Relaxed structures from a DFT study of B on Si's site next to P on Si's site in HfSiO4 (I41/amd)

They can include metastable forms, forms that only their symmetry keeps from distorting, and reference structures, such as a clean host or a free molecule. Many lattices were held, and may come from another functional. Learned potentials proposed many of the starting structures, and made any amorphous part.

A supercell with the defect (1 B, 16 Hf, 64 O, 1 P and 14 Si atoms), relaxed in r2SCAN:
96
Lattice="-6.5812 -6.5812 -5.9708 -6.5812 6.5812 5.9708 -6.5812 6.5812 -5.9708" pbc="T T T"
O -13.16 0.501 -10.686
B -13.163 1.646 -9.7
O -14.325 1.646 -8.727
O -12.023 1.647 -8.715
Hf -9.947 1.646 -8.247
O -9.875 -2.881 -7.782
O -9.881 -0.441 -7.804
O -16.443 3.724 -7.835
O -9.881 3.732 -7.804
O -13.163 3.739 -7.126
Hf -13.158 1.646 -6.846
Si -9.872 -1.649 -6.72
Si -16.452 4.928 -6.73
Si -9.872 4.94 -6.72
O -11.1 1.645 -6.341
O -8.667 1.646 -6.31
O -8.663 -1.651 -5.632
O -11.083 -1.647 -5.634
O -17.66 4.935 -5.644
O -15.239 4.928 -5.648
O -11.084 4.938 -5.634
O -8.663 4.943 -5.631
Si -9.887 1.646 -5.255
Hf -6.575 -1.713 -5.187
Hf -13.166 4.915 -5.214
Hf -6.576 5.005 -5.187
O -13.172 0.43 -4.799
O -6.569 0.423 -4.801
O -13.172 2.862 -4.799
O -6.568 2.869 -4.801
O -13.166 7.012 -4.804
O -6.578 -3.79 -4.716
O -9.891 0.438 -4.161
O -9.891 2.854 -4.162
O -16.441 7.008 -4.154
O -9.879 7.049 -4.234
Hf -9.873 -1.602 -3.746
Si -13.168 1.646 -3.718
Si -6.573 1.646 -3.73
Hf -16.449 4.938 -3.736
Hf -9.874 4.893 -3.746
Si -13.158 8.227 -3.716
O -7.802 -1.636 -3.311
O -5.36 -1.631 -3.311
O -14.377 4.915 -3.299
O -11.944 4.922 -3.3
O -7.802 4.928 -3.311
O -5.36 4.923 -3.311
O -7.799 1.646 -2.655
O -11.913 8.227 -2.669
O -14.381 1.646 -2.618
O -11.944 1.646 -2.646
O -5.362 1.646 -2.626
O -14.379 8.227 -2.646
Hf -3.273 1.646 -2.292
Si -6.58 -1.637 -2.237
Hf -9.889 1.646 -2.248
Si -13.161 4.92 -2.214
Si -6.58 4.929 -2.237
Hf -9.792 8.227 -2.241
O -9.861 6.148 -1.864
O -9.867 -0.43 -1.832
O -3.293 -0.409 -1.811
O -9.868 3.722 -1.832
O -6.575 -0.419 -1.159
O -6.575 3.712 -1.159
O -6.581 6.134 -1.155
O -13.166 3.706 -1.119
O -13.159 6.14 -1.15
O -13.159 10.314 -1.149
Si -9.871 4.945 -0.759
Hf -6.621 1.646 -0.73
Hf -13.164 8.227 -0.742
Hf -13.123 1.646 -0.598
O -8.646 8.227 -0.372
O -11.065 1.645 -0.336
O -8.658 1.646 -0.335
O -2.13 1.646 -0.254
O -11.067 8.227 -0.35
O -4.474 1.645 -0.246
O -11.079 4.938 0.326
O -8.658 4.945 0.323
P -3.297 1.645 0.745
Si -9.856 8.227 0.721
Si -9.865 1.646 0.752
Hf -6.585 4.958 0.757
O -6.585 2.861 1.167
O -3.298 2.824 1.736
O -9.86 2.865 1.817
O -9.854 7.019 1.811
O -9.853 9.435 1.811
Hf -9.868 4.935 2.235
O -7.795 4.957 2.671
O -5.363 4.951 2.671
Si -6.58 4.953 3.757
O -6.585 6.167 4.852

A supercell with the defect (1 B, 16 Hf, 64 O, 1 P and 14 Si atoms), relaxed in HSE06:
96
Lattice="-6.5812 -6.5812 -5.9708 -6.5812 6.5812 5.9708 -6.5812 6.5812 -5.9708" pbc="T T T"
O -13.159 0.505 -10.687
B -13.163 1.646 -9.7
O -14.32 1.646 -8.724
O -12.027 1.646 -8.714
Hf -9.946 1.646 -8.247
O -9.875 -2.878 -7.785
O -9.882 -0.445 -7.806
O -16.441 3.728 -7.836
O -9.882 3.736 -7.807
O -13.164 3.742 -7.125
Hf -13.157 1.646 -6.854
Si -9.872 -1.65 -6.72
Si -16.451 4.928 -6.73
Si -9.872 4.94 -6.72
O -11.096 1.646 -6.346
O -8.67 1.646 -6.312
O -8.667 -1.651 -5.629
O -11.081 -1.646 -5.632
O -17.657 4.936 -5.642
O -15.242 4.929 -5.645
O -11.081 4.937 -5.632
O -8.667 4.941 -5.63
Si -9.887 1.646 -5.256
Hf -6.576 -1.713 -5.187
Hf -13.167 4.912 -5.213
Hf -6.576 5.004 -5.187
O -13.172 0.431 -4.8
O -6.57 0.426 -4.803
O -13.171 2.86 -4.799
O -6.57 2.865 -4.804
O -13.168 7.014 -4.806
O -6.578 -3.794 -4.717
O -9.89 0.441 -4.16
O -9.891 2.851 -4.16
O -16.441 7.011 -4.15
O -9.877 7.051 -4.232
Hf -9.874 -1.598 -3.746
Si -13.168 1.645 -3.719
Si -6.573 1.645 -3.73
Hf -16.449 4.938 -3.735
Hf -9.874 4.89 -3.746
Si -13.158 8.227 -3.717
O -7.799 -1.634 -3.314
O -5.364 -1.631 -3.313
O -14.374 4.916 -3.3
O -11.947 4.921 -3.302
O -7.799 4.926 -3.314
O -5.363 4.923 -3.313
O -7.796 1.646 -2.653
O -11.917 8.227 -2.667
O -14.38 1.645 -2.619
O -11.945 1.645 -2.645
O -5.364 1.645 -2.626
O -14.375 8.226 -2.643
Hf -3.271 1.645 -2.296
Si -6.581 -1.636 -2.238
Hf -9.891 1.646 -2.248
Si -13.161 4.92 -2.213
Si -6.58 4.928 -2.238
Hf -9.791 8.227 -2.239
O -9.86 6.145 -1.865
O -9.868 -0.432 -1.834
O -3.293 -0.412 -1.814
O -9.868 3.724 -1.834
O -6.577 -0.422 -1.157
O -6.577 3.714 -1.158
O -6.582 6.131 -1.154
O -13.165 3.709 -1.115
O -13.159 6.137 -1.147
O -13.159 10.317 -1.148
Si -9.87 4.944 -0.759
Hf -6.624 1.646 -0.73
Hf -13.165 8.227 -0.742
Hf -13.12 1.646 -0.591
O -11.063 8.228 -0.352
O -8.649 8.228 -0.376
O -11.062 1.646 -0.336
O -8.661 1.646 -0.336
O -2.132 1.645 -0.254
O -4.472 1.645 -0.245
O -11.076 4.936 0.329
O -8.661 4.943 0.326
P -3.297 1.646 0.745
Si -9.856 8.227 0.72
Si -9.865 1.646 0.753
Hf -6.586 4.96 0.757
O -6.587 2.858 1.165
O -3.296 2.821 1.739
O -9.859 2.862 1.82
O -9.854 7.022 1.812
O -9.853 9.433 1.812
Hf -9.868 4.935 2.235
O -7.793 4.958 2.671
O -5.366 4.953 2.669
Si -6.58 4.953 3.757
O -6.584 6.164 4.857

A supercell with the defect (1 B, 16 Hf, 64 O, 1 P and 14 Si atoms), relaxed in PBEsol:
96
Lattice="-6.5812 -6.5812 -5.9708 -6.5812 6.5812 5.9708 -6.5812 6.5812 -5.9708" pbc="T T T"
O -13.159 0.501 -10.688
B -13.163 1.646 -9.7
O -14.323 1.646 -8.725
O -12.023 1.645 -8.714
Hf -9.949 1.646 -8.248
O -9.875 -2.882 -7.792
O -9.881 -0.437 -7.814
O -16.442 3.722 -7.845
O -9.881 3.729 -7.814
O -13.164 3.737 -7.117
Hf -13.158 1.646 -6.845
Si -9.872 -1.647 -6.72
Si -16.452 4.927 -6.73
Si -9.872 4.939 -6.72
O -11.104 1.646 -6.351
O -8.666 1.646 -6.321
O -8.661 -1.65 -5.622
O -11.086 -1.646 -5.625
O -17.663 4.934 -5.635
O -15.237 4.928 -5.638
O -11.086 4.938 -5.625
O -8.66 4.941 -5.623
Si -9.888 1.646 -5.255
Hf -6.576 -1.715 -5.186
Hf -13.167 4.915 -5.214
Hf -6.576 5.007 -5.186
O -13.173 0.428 -4.81
O -6.569 0.42 -4.812
O -13.173 2.863 -4.81
O -6.569 2.872 -4.812
O -13.167 7.01 -4.812
O -6.578 -3.791 -4.717
O -9.892 0.436 -4.152
O -9.892 2.856 -4.152
O -9.879 7.045 -4.224
O -16.44 7.005 -4.145
Hf -9.874 -1.601 -3.747
Si -13.169 1.646 -3.718
Si -6.573 1.646 -3.731
Hf -16.449 4.937 -3.736
Hf -9.874 4.894 -3.747
Si -13.159 8.227 -3.714
O -7.805 -1.635 -3.319
O -5.358 -1.63 -3.319
O -14.379 4.914 -3.309
O -11.942 4.922 -3.31
O -7.805 4.926 -3.32
O -5.358 4.922 -3.319
O -11.911 8.227 -2.658
O -14.382 1.645 -2.607
O -11.943 1.646 -2.635
O -7.801 1.646 -2.646
O -5.36 1.645 -2.617
O -14.383 8.227 -2.635
Hf -3.273 1.646 -2.29
Si -6.58 -1.637 -2.237
Hf -9.889 1.646 -2.248
Si -13.161 4.919 -2.214
Si -6.58 4.928 -2.237
Hf -9.789 8.227 -2.244
O -9.861 6.151 -1.874
O -9.868 -0.428 -1.841
O -3.294 -0.408 -1.821
O -9.868 3.72 -1.841
O -6.575 -0.417 -1.149
O -13.168 3.701 -1.109
O -6.575 3.709 -1.149
O -13.158 6.141 -1.139
O -6.583 6.136 -1.146
O -13.158 10.313 -1.139
Si -9.871 4.946 -0.76
Hf -6.621 1.646 -0.729
Hf -13.164 8.227 -0.742
Hf -13.123 1.646 -0.599
O -11.067 8.228 -0.36
O -8.642 8.227 -0.382
O -11.066 1.647 -0.345
O -8.656 1.646 -0.345
O -4.479 1.646 -0.258
O -2.127 1.646 -0.265
O -11.082 4.938 0.336
O -8.656 4.945 0.333
P -3.297 1.646 0.744
Si -9.855 8.227 0.72
Si -9.864 1.646 0.752
Hf -6.586 4.957 0.757
O -6.586 2.863 1.159
O -3.298 2.828 1.747
O -9.858 2.868 1.826
O -9.852 7.017 1.82
O -9.852 9.438 1.82
Hf -9.868 4.936 2.235
O -7.798 4.959 2.662
O -5.361 4.952 2.661
Si -6.58 4.954 3.757
O -6.586 6.171 4.862

A supercell with the defect (1 B, 16 Hf, 64 O, 1 P and 14 Si atoms), relaxed in RPBE:
96
Lattice="-6.5812 -6.5812 -5.9708 -6.5812 6.5812 5.9708 -6.5812 6.5812 -5.9708" pbc="T T T"
O -13.16 0.497 -10.681
B -13.163 1.646 -9.7
O -14.327 1.646 -8.732
O -12.018 1.645 -8.722
Hf -9.949 1.646 -8.247
O -9.875 -2.885 -7.782
O -9.88 -0.433 -7.803
O -16.443 3.719 -7.834
O -9.88 3.725 -7.803
O -13.163 3.734 -7.126
Hf -13.157 1.646 -6.845
Si -9.872 -1.647 -6.72
Si -16.452 4.928 -6.73
Si -9.871 4.939 -6.72
O -11.107 1.646 -6.34
O -8.661 1.646 -6.31
O -8.657 -1.65 -5.632
O -11.09 -1.648 -5.635
O -17.667 4.933 -5.645
O -15.234 4.929 -5.648
O -11.09 4.939 -5.635
O -8.656 4.941 -5.633
Si -9.887 1.646 -5.255
Hf -6.576 -1.716 -5.186
Hf -13.166 4.916 -5.213
Hf -6.576 5.007 -5.186
O -13.172 0.425 -4.801
O -6.569 0.415 -4.802
O -13.172 2.866 -4.801
O -6.569 2.876 -4.802
O -13.166 7.006 -4.802
O -6.579 -3.787 -4.71
O -9.892 0.433 -4.162
O -9.892 2.859 -4.162
O -16.44 7.001 -4.156
O -9.879 7.041 -4.23
Hf -9.874 -1.602 -3.746
Si -13.168 1.645 -3.718
Si -6.573 1.645 -3.733
Hf -16.449 4.937 -3.735
Hf -9.874 4.894 -3.746
Si -13.159 8.227 -3.713
O -7.808 -1.635 -3.309
O -5.354 -1.631 -3.309
O -14.382 4.914 -3.299
O -11.938 4.923 -3.299
O -7.808 4.927 -3.309
O -5.354 4.922 -3.309
O -7.805 1.646 -2.657
O -11.907 8.227 -2.668
O -14.384 1.645 -2.617
O -11.94 1.645 -2.644
O -5.357 1.645 -2.629
O -14.388 8.226 -2.645
Hf -3.274 1.646 -2.292
Si -6.58 -1.637 -2.237
Hf -9.888 1.646 -2.249
Si -13.162 4.92 -2.214
Si -6.58 4.928 -2.237
Hf -9.788 8.227 -2.242
O -9.862 6.154 -1.863
O -9.867 -0.424 -1.83
O -3.294 -0.405 -1.811
O -9.867 3.716 -1.831
O -6.574 -0.414 -1.159
O -6.574 3.705 -1.159
O -6.582 6.139 -1.156
O -13.168 3.698 -1.12
O -13.159 6.145 -1.149
O -13.159 10.308 -1.15
Si -9.871 4.945 -0.759
Hf -6.62 1.646 -0.73
Hf -13.164 8.227 -0.742
Hf -13.123 1.646 -0.6
O -8.638 8.228 -0.371
O -11.069 1.647 -0.335
O -8.652 1.646 -0.335
O -4.483 1.646 -0.253
O -2.123 1.646 -0.26
O -11.072 8.228 -0.35
O -11.086 4.939 0.326
O -8.653 4.944 0.323
P -3.298 1.646 0.744
Si -9.856 8.227 0.72
Si -9.864 1.646 0.752
Hf -6.585 4.957 0.757
O -6.585 2.867 1.169
O -3.298 2.833 1.741
O -9.858 2.872 1.816
O -9.852 7.013 1.809
O -9.852 9.441 1.81
Hf -9.868 4.936 2.235
O -7.801 4.959 2.672
O -5.357 4.951 2.672
Si -6.58 4.953 3.757
O -6.587 6.174 4.851
